Computed values

SevenNet-l3i5 (machine-learned potential) predicts that TiSiO4 (space group C2) has a formation energy per atom of -2.89 eV atom⁻¹. MS2 gives monoclinic Ni3PtSi4 (nickel platinum silicide) (space group #6) (+2.4% uniaxial strain along [001]) an average DOS within approximately ±0.2 eV of the Fermi level of 0.312 states/eV per atom. DFT-r2SCAN predicts that rhombohedral In2NAs (space group #160) has an average DOS within approximately ±0.2 eV of the Fermi level of 0.124 states/eV per atom. DFT (LDA) gives orthorhombic CrTiCN (space group #47) (+4.5% shear strain between [010] and [001]) a magnetic moment of 0.00 μB/atom. DFT-PBE gives orthorhombic Ti-Ta-Al compound TiTaAl4 (space group #74) (+2.4% biaxial strain in the (100) plane) a calculated E_gap of 0.00 eV. MACE-MPA-0 (machine-learned potential) predicts that AgAu2In (space group F-43m) (remark: without LO-TO splitting) has a top zone-centre optical mode of 125 cm⁻¹. MACE-MPA-0 (machine-learned potential) gives cubic Ni-Co-Al compound NiCoAl (space group #216) a softest optical mode frequency at q = 0 (negative if unstable) of 190.8 cm⁻¹. DFT-PBEsol predicts that hexagonal Rh-Co compound RhCo (space group #187) (+2% biaxial strain in the (0001) plane) has an ε⊥ (normal to the (0001) plane) of -1.175 %. DFT-PBEsol predicts that NiSiAs (space group F-43m) has an average DOS within approximately ±0.2 eV of the Fermi level of 0.584 states/eV per atom and an average Fermi velocity of 5.801 10⁵ m/s. DFT-r2SCAN predicts that Ta3V7Ge6 (space group P-62m) has an average DOS within approximately ±0.4 eV of the Fermi level of 0.616 states/eV per atom. DFT-PBEsol predicts that monoclinic Pb3CdSe4 (lead cadmium selenide) (space group #12) has a calculated E_gap of 0.59 eV. DFT (LDA) gives InC (space group P63/mmc) a mean atomic volume of 15.8 Å³ per atom.